First-principles data

When Al4TeSe2S in P3, No. 143 (-1% (0001) biaxial strain) is calculated with PBE+D3(BJ), the relative change in the (0001) interplanar spacing is 0.496 %.

We ran PBE+D3(BJ) on AlB5N6 in P-62m, No. 189 (+4.5% (0001) biaxial strain) and found that its relative change in the (0001) interplanar spacing is -0.201 %.

We ran rev-vdW-DF2 on ScGe2SbTe5 in P3m1, No. 156 (+1% (0001) biaxial strain) and found that its relative change in the (0001) interplanar spacing is -0.813 %.

We ran DFT (PBEsol) on MgCd2ZnO4 in P3m1, No. 156 (-4.5% (0001) biaxial strain) and found that its relative change in the (0001) interplanar spacing is 4.086 %.